Within PBEsol, Pb3ZrTi2O9 in Cmm2 is found to have a formation energy of -2.47 eV per atom.
Within vdW-DF2, ordered In0.625Al0.375N in C2/m (C2/m ordering, 58% unlike pairs) (remark: doubtful: it includes the strain energy of another functional's geometry) is found to have a formation energy of -0.18 eV per atom.